{"compound": "Hf2Ti2AuZn", "space_group": "Cm", "method": "PET-OMat-S (machine-learned potential)", "cell volume per atom [Å³/atom]": 18}
{"compound": "TaNbP2", "space_group": "Imm2", "system": "(100) slab, 8.3 Å thick layer", "method": "r2SCAN", "theoretical E_gap [eV]": 0.0}
{"compound": "YSc2AlN4", "space_group": "Cm", "system": "C substituting for N (next to 1 Al, 4 Sc and 1 Y), 1 in 16", "method": "PBEsol", "substitution energy E_sub [eV]": 4.2}
{"compound": "Cs2SnBrI5", "space_group": "I4mm", "system": "neutral V(Sn) center, 36 atoms per supercell, pure elements as reference", "method": "PBEsol", "remark": "doubtful", "E_f [eV]": 3.3}
{"compound": "Bi4Sb4S6Te5Se", "space_group": "Pm", "method": "r2SCAN+rVV10", "theoretical E_gap [eV]": 0.7}
{"compound": "Sn2GeSi", "space_group": "P3m1", "method": "PBEsol", "cell volume per atom [Å³/atom]": 28}
{"compound": "HfZrC2", "space_group": "P4/mmm", "system": "(110) slab, 4.7 Å thick layer", "method": "PBEsol", "remark": "doubtful", "D(E) averaged from about 0.2 eV below to about 0.2 eV above E_F [states/eV per atom]": 0.081}
{"compound": "In2Ga2S3Se", "space_group": "P3m1", "system": "neutral S(i) center, 32 atoms per supercell, pure elements as reference", "method": "LDA", "remark": "doubtful: it includes the strain energy of another functional's geometry", "E_f [eV]": 1.0}
{"compound": "AlAg3", "space_group": "Pm-3m", "method": "r2SCAN", "D(E) averaged from about 0.4 eV below to about 0.4 eV above E_F [states/eV per atom]": 0.286}
{"compound": "PtPdGeSi", "space_group": "Pmn21", "method": "MACE-MPA-0 (machine-learned potential)", "bulk elastic modulus [GPa]": 143}
{"compound": "LaY4N5", "space_group": "R-3m", "method": "PBE", "lattice parameter along the a axis [Å]": 3.520, "length of lattice vector c [Å]": 43.34}
{"compound": "YSc2N3", "system": "(110)-oriented film, roughly 9 Å in thickness, a {100} face of the cubic parent, outermost yttrium substituted with aluminum", "method": "r2SCAN+D3(BJ)-ATM", "ionisation energy [eV]": 4.1}